{"formula": "MnTe2", "sg": "P63/mmc", "xc": "HSE06", "remark": "not the ground state", "net magnetization [μB/atom]": 1.10}
{"formula": "GeSi3C3Sn", "sg": "No. 8", "xc": "PET-OMat-S (machine-learned potential)", "compression modulus [GPa]": 141}
{"formula": "BaTiF6", "sg": "Fm-3m", "xc": "PET-MAD-S 1.6 (machine-learned potential)", "volume per atom [Å³/atom]": 22.5}
{"formula": "Ca2Ti2SnSiO10", "sg": "No. 5", "case": "+2.25% biaxial strain in the (010) plane", "xc": "DSH", "computed energy gap [eV]": 5.76}